Simulation summary

amorphous In-Ga oxide (In:Ga = 3:1), O atom (neighbours In at 2.10 Å (which has 5 O), In at 2.20 Å (5 O), In at 2.24 Å (5 O), In at 2.36 Å (6 O)), defect-free, quenched sample 7, 1 eV broadening, energy scale calibrated to ZnO's measured peak by LAK with a full core hole on r2SCAN geometries (remark: such values missed their lab check; a learned potential made the glass) → leading-edge position of the O K-edge XAS at σ_abs = 0.25 Mb 531.45 eV, centroid energy of the O K-edge absorption spectrum between 528 and 548 eV 538.00 eV, position of the 1st of 2 absorption peaks at the O K edge 533.4 eV, energy of the 2nd of 2 maxima in the oxygen K-edge X-ray absorption spectrum 539.4 eV
Si (Fd-3m), Ni on Si's site at the perfect screw dislocation, Burgers vector 1/2⟨110⟩, line along ⟨110⟩, core structure: glide set, reconstructed with a double period, one defect per 15.4 Å of line by HSE06 on r2SCAN geometries (remark: not checked against measurements) → equilibrium charge state q at the dislocation core for E_F = E_VBM + E_g/2 0.00 e, stable q (bulk site, E_F − E_V = E_g/2) -1 e, Fermi level above the bulk VBM at which the defect in the bulk changes between charge states +1 and 0 0.12 eV, Fermi level above the bulk VBM at which the defect in the bulk changes between charge states 0 and -1 0.57 eV, Fermi level above the bulk VBM at which the defect in the bulk changes between charge states -1 and -2 1.09 eV
gaseous Cr(CO)5(SMe2), name: pentacarbonyl(dimethyl sulfide)chromium by ωB97M-V//ωB97X-D3(BJ) (remark: not checked against measurements; far from the other functionals; the double hybrid and the other functionals disagree) → adiabatic IP 6.86 eV
gas-phase dissociation VCpF → VF + Cp by CCSD(T)//ωB97X-D3(BJ) (remark: not checked against measurements) → BDE at 0 K 4.86 eV
amorphous Ga2O3, metal with a share of the trapped electrons at an O vacancy holding one H (charge -1; with two electrons trapped on metals) by HSE06 ΔSCF on r2SCAN geometries (remark: not checked against measurements; a learned potential made the glass; some sites aren't minima in HSE06; some sites include a lasting rearrangement of the glass) → 1σ of the Ga 2p CLS (N = 52 sites with Ga as that atom) 0.32 eV
4H-SiC (P63mc) with Se on 6.25% of the Si sites (3.0×10²¹ cm⁻³), periodic array of neutral dopants, site beside 4 C (quasi-cubic), at the undoped r2SCAN lattice, site symmetry m, no spin-orbit coupling by HSE06 on r2SCAN geometries (remark: not checked against measurements; another form is close in energy, and other methods may prefer it) → theoretical mean energy of the in-gap impurity band above the valence band maximum 1.73 eV, theoretical E_bottom(in-gap impurity band) − E_V 0.50 eV, theoretical high-energy edge of the impurity band in the forbidden gap, measured from the top of the valence band 2.34 eV, degree of filling of the impurity band in the forbidden gap 100 %, Se contribution to the impurity band in the band gap 28 %, degree of localisation of the in-gap impurity band on the atoms neighbouring Se 44 %
amorphous In2O3 (a-In2O3), O atom (bonded to 4 In; 3.32 Å from the defect) at interstitial H (charge -1; as a hydroxyl; nearest metals In at 2.5 Å, In at 2.6 Å, In at 2.8 Å, In at 2.8 Å and In at 3.0 Å) by r2SCAN (remark: not checked against measurements; a learned potential made the glass; it may ionize in a larger cell; metals trap two of the electrons, and in HSE06 such forms are almost never as stable as charge +1; includes a lasting rearrangement of the glass; without the cell's charged background, about 0.2 eV higher per unit of positive charge; with the core hole its sign may differ) → initial-state oxygen 1s core-electron binding energy minus its mean value in the film without defects -0.05 eV, defect-induced initial-state shift in the O 1s binding energy of the same atom 0.04 eV
amorphous GaZnO_x (Ga/Zn = 1/1), O atom (neighbours Ga at 1.87 Å (which has 5 O), Zn at 1.94 Å (4 O), Ga at 2.07 Å (5 O), Zn at 2.21 Å (5 O)), pristine, quenched model 8, 1 eV broadening, energies calibrated against the measured ZnO peak by r2SCAN with half a core hole (remark: such values missed their lab check; a learned potential made the glass) → leading-edge position of the O K-edge XAS at σ_abs = 0.25 Mb 532.30 eV, centroid energy of the O K-edge absorption spectrum between 528 and 548 eV 539.48 eV, position of the 1st of 4 absorption peaks at the O K edge 534.5 eV, energy of the 2nd of 4 maxima in the oxygen K-edge X-ray absorption spectrum 539.3 eV, energy position of peak 3 of 4 in the O K-edge absorption spectrum 541.7 eV, E_peak (O K-edge XAS, peak 4 of 4) 546.3 eV
organosilica glass (SiCOH) with equimolar CH3 and Si (model composition Si22C22O33H66), one NO molecule, at the limiting aperture of a single model cell, centered 1.68 Å from the closest atom of the undeformed glass, with a nearest contact of 2.50 Å from diffusant O to network H by rev-vdW-DF2 on r2SCAN+rVV10 geometries (remark: not checked against measurements; the glass is a bond-switching model; the search can miss sites where the gas takes an electron or reacts; what the saddle joins is unconfirmed; one of the path's saddles is unconfirmed, so the barrier may be too low; a lower path may be missing; the top is approximate, as no saddle converged) → permeation activation energy E_P (maximum along the most favorable pathway through the glass, measured from the free gas) 0.13 eV, E_a for diffusion (highest transition state on the easiest route through the glass vs. the most stable site) 0.39 eV
amorphous In-Ga-Zn-O (In:Ga:Zn = 1:3:2), Zn atom (bonded to 4 O; 3.76 Å from the defect) at interstitial H (charge -1; as H on metal; nearest metals Zn at 1.8 Å, In at 2.0 Å, Zn at 2.0 Å, Ga at 3.1 Å and Zn at 3.6 Å) by r2SCAN (remark: such values missed their lab check; a learned potential made the glass; usually not the lowest form at this charge; includes a lasting rearrangement of the glass) → ⁶⁷Zn C_Q 14.2 MHz, asymmetry parameter of the nuclear quadrupole interaction 0.72
amorphous GaZnO_x (Ga/Zn = 1/2), Ga atom (bonded to 4 O; 3.63 Å from the defect) at an O vacancy (charge 0; the missing O was bonded to 1 Ga and 3 Zn; nearest metals Ga at 1.4 Å, Zn at 2.0 Å, Zn at 2.4 Å, Zn at 2.5 Å and Ga at 3.4 Å) by LAK on r2SCAN geometries (remark: such values missed their lab check; a learned potential made the glass; includes a lasting rearrangement of the glass) → C_Q (e²qQ/h) of ⁷¹Ga 14.4 MHz
short-circuited Mo(110)/ZrO2(001)/Mo(110) capacitor with a polar Pca2_1 film, 8 cation planes thick, bcc Mo strained to fit the film, abrupt single-domain model, polarization counted from cubic fluorite, with 1/2 O added and 1/2 H added for each outermost cation at its top interface, polarized toward the top interface by TASK on r2SCAN+rVV10 geometries (remark: the same calculation in HSE06 missed its lab check) → electron barrier height for polarization directed away from the interface 1.70 eV, φ_Bn at the interface where P points from the film into the electrode 1.61 eV, p-type Schottky barrier with polarisation pointing away from the interface 3.42 eV, Φ_p (P pointing toward the interface) 3.50 eV
monolayer WSe2, one impact of a neutral 25 eV Ar atom, incident along the normal, aimed at a point 0.1 Å from the highest W atom, on a line that passes 1.84 Å from Se at the top and 1.87 Å from Se at the top, slab at 0 K, at the moment of the greatest force on the projectile by r2SCAN (remark: not checked against measurements; one trajectory, not a mean) → potential energy relative to the slab at rest and the projectile at infinity 17.21 eV
SiMe3Cl adsorbed on fluorinated monoclinic ZrO2(001), with 7.5 bridging F per nm², coverage 0.93 per nm², reacted: split into SiC3H9 (on O) and Cl (on Zr), 1 Si-Cl bond opened by RPBE-D3//r2SCAN+rVV10 (remark: not checked against measurements; other products may be lower) → reactive adsorption energy relative to the gas-phase molecule (negative = exothermic) -0.85 eV
a-InGaZnO4 (6.9 OH/nm²), F atom (in a molecule with no bond to the surface; bonded to H; accepting 2 H bonds from O, donating an H bond to O) of intact adsorbed HF, adsorption density 0.86 nm⁻² by r2SCAN on r2SCAN+rVV10 geometries (remark: one small patch, and a learned potential made the glass; the surface is metastable, as it has a lower form; at best metastable, as a reacted form is lower; a bond of the surface opens) → ground-state QTAIM charge of F -0.82 e, Bader charge of F with the core hole (hole charge included) 0.00 e, gain in QTAIM electron population of the adsorbate due to the core hole (exaggerates the charge transfer) 0.19
bilayer of GaSe-type Ga2SSe (S-Ga-Ga-Se from the bottom) on GaS in AbbA CaaC stacking, stacking order: bottom → top, anions: uppercase, in-plane lattices: strained to match by optB86b-vdW (remark: not checked against measurements) → electrostatic potential offset between vacuum plateaus (top minus bottom) 263.8 mV, interlayer shear mode frequency in the rigid-layer approximation 15.7 1/cm, layer-breathing phonon frequency with the layers treated as rigid 28.9 1/cm
wurtzite GaN with Mg on 16.7% of the cation sites and Ti on 16.7% of the cation sites, (0001) film at -2% biaxial strain, one quasi-random Ga32Mg8Ti8N48 cell, uniform polarization reversal through the layered hexagonal structure by r2SCAN (remark: not checked against measurements) → polarisation switching barrier 490.0 meV per formula unit, energy offset of the reversed-polarization state from the starting state, without dopant migration 1.5 meV per formula unit, spontaneous polarisation along c, taken as half the switched charge 135.4 μC/cm²
amorphous In-Ga-Zn-O (In:Ga:Zn = 1:3:6), Zn atom (bonded to 4 O; 3.59 Å from the defect) at an O vacancy holding one H (charge -1; as H on metal; the missing O was bonded to 2 Ga and 2 Zn; nearest metals Zn at 1.8 Å, Zn at 2.2 Å, Ga at 2.7 Å, Ga at 3.1 Å and Ga at 3.4 Å) by HSE06 on r2SCAN geometries (remark: such values missed their lab check; a learned potential made the glass; it may ionize in a larger cell; metals trap two of the electrons, and in HSE06 such forms are almost never as stable as charge +1) → ⁶⁷Zn C_Q -15.4 MHz
β-Si3N4(0001) with 6.0 NH2 and 6.0 NH per nm², band of the bend of NH bonded to two Si (the lower in wavenumber of 2 such; one mode per cell) at the reacting site before the step N-H* + Hf(NMe2)4 → N-Hf(NMe2)3* + HNMe2, 1.5 nm² cell by rev-vdW-DF2 (remark: not checked against measurements) → out-of-plane IR intensity per cell 0.1 km/mol
isolated Hf adatom on Pd(100) by RPBE (remark: the same calculation in r2SCAN+rVV10 missed its lab check on barriers; the program warned about an electronic state; the slab's magnetism may be an artefact) → hopping barrier along the easiest diffusion direction 1.325 eV, E_exch, barrier for swapping with a top-layer atom 0.371 eV
gaseous InOCl, name: chlorooxoindium by G0W0@ωB97X-D3(BJ)//ωB97X-D3(BJ) → binding energy of occupied level 1, counted from the highest, with levels of like energy grouped 9.9 eV
zinc-blende SiGe (F-43m), interstitial Cr, an ordered alloy, charge +1, spin 5/2, about Td symmetry, nucleus: Cr with 4 Si at 2.51 Å and 6 Ge at 2.81 to 2.82 Å, part of the defect and with the most spin by HSE06 (remark: transition-metal guests' couplings missed their lab check; the orbital term is left out, and may be large) → isotropic ⁵³Cr hyperfine coupling constant 18.7 MHz, chromium-53 anisotropic hyperfine coupling T (A∥ = a_iso + 2T) 0.00 MHz
pristine copper (111) substrate, O atom (bonded to C and Al, and to Cu of the surface) of intact adsorbed AlMe2(OiPr), adsorption density 0.67 nm⁻² by PBEsol ΔSCF on r2SCAN+rVV10 geometries (remark: its lab check passed, but had no case like this) → E_B(O 1s) (E_F = 0, calibrated to one experimental line) 530.97 eV
zirconium atom replacing sulfur in a free-standing 2H-WS2 monolayer by rev-vdW-DF2 (remark: a lower bound, as the guest's own compounds aren't counted; not checked against measurements) → neutral-state formation energy at W-rich chemical potentials, with hexagonal close-packed zirconium as the Zr source 1.54 eV, neutral-state formation energy at S-rich chemical potentials, with hexagonal close-packed zirconium as the Zr source 2.79 eV
hydroxylated α-Al2O3(0001), with 15.3 bridging OH per nm², reaction O-H* + SiH(NMe2)3 → O-SiH(NMe2)2* + HNMe2 (first ligand exchange), 1.37 nm² cell by RPBE//r2SCAN+rVV10 (remark: not checked against measurements) → reaction energy from separated reactants to separated products, best site found 0.11 eV
amorphous In-Ga-Zn oxide (In:Ga:Zn = 3:1:2), In atom (bonded to 6 O; 2.69 Å from the defect) at interstitial H (charge -1; as a hydroxyl; nearest metals Ga at 2.3 Å, Zn at 2.6 Å, In at 2.7 Å, Ga at 2.8 Å and In at 2.8 Å) by LAK on r2SCAN geometries (remark: such values missed their lab check, which had only other elements; a learned potential made the glass; it may ionize in a larger cell; metals trap two of the electrons, and in HSE06 such forms are almost never as stable as charge +1) → ¹¹⁵In quadrupole coupling C_Q (eQV_zz/h) -210 MHz
amorphous InZnO_x (In/Zn = 1/2), O atom (of a hydroxyl; neighbours Zn at 2.02 Å (which has 4 O), In at 2.15 Å (6 O), In at 2.26 Å (6 O); H at 1.003 Å; 1.0 Å from the defect) at interstitial H (charge +1; as a hydroxyl; nearest metals Zn at 2.2 Å, Zn at 2.5 Å, In at 2.6 Å, In at 2.6 Å and In at 2.8 Å) by r2SCAN (remark: such values missed their lab check; a learned potential made the glass) → electric quadrupole coupling constant C_Q of the O-17 nucleus -4.20 MHz, asymmetry parameter of the nuclear quadrupole interaction 0.40
GaSb (space group F-43m) doped with 5.5×10²⁰ cm⁻³ Hg occupying 3.12% of the Ga sublattice, periodic doping, neutral charge state, lattice vectors held at pristine r2SCAN+rVV10 values, SOC off by TASK on r2SCAN geometries (remark: not checked against measurements) → theoretical undoped host band gap 0.891 eV
the reaction H2O* → OH* + H* on Mo(110) precovered with 5.3 Cl per nm², 1.12 nm² cell by harmonic transition-state theory on optB88-vdW//rev-vdW-DF2 (remark: the same calculation in rev-vdW-DF2 missed its lab check on clean surfaces' barriers; any barrier to entering the layer is left out) → log10 γ (reaction probability per gas-phase collision with the surface, no blocking by the layer, 300 °C) -3.7
α-quartz silicon dioxide, B interstitial, spin state with total moment 1 μB for defect charge +2 and 0 μB for defect charge +1, metastable form of the defect at charge +1 by HISS (remark: one charge is never the lowest (negative U); this method missed its lab check) → transition level ε(2+/1+) measured from the VBM 4.51 eV, transition level ε(2+/1+) measured down from the CBM 4.47 eV
ferroelectric LiTaO3 (R3c), Ce on Ta's site, in the growth that favours it most, with chemical potentials relative to the elements of -8.97 eV for Ce and -8.51 eV for Ta by r2SCAN with HSE06 band edges (remark: not checked against measurements) → defect formation energy at the valence band maximum (q = +3) -0.08 eV, defect formation energy at the valence band maximum (q = +2) 1.13 eV, defect formation energy at the valence band maximum (q = +1) 1.99 eV, defect formation energy at the valence band maximum (q = -1) 4.26 eV, defect formation energy at the valence band maximum (q = -2) 8.60 eV, E_form (E_F at midgap) 1.54 eV
hafnium zirconate (HfZrO4) (Pc, #7), Al at the Hf position complexed with Al at the Zr position, polar orthorhombic phase, Hf and Zr in alternate (001) planes, charge -1, spin 1/2, about C1 symmetry, nucleus: Al with 6 O at 1.85 to 1.99 Å, part of the defect, 1.99 Å from the atom with the most spin by DD-PBE0 on HSE06 geometries (remark: this charge is never the stable one; the isotropic part lacks core polarization) → ²⁷Al isotropic hyperfine coupling constant -22.2 MHz, b(²⁷Al) = (A_∥ − A_iso)/2 0.86 MHz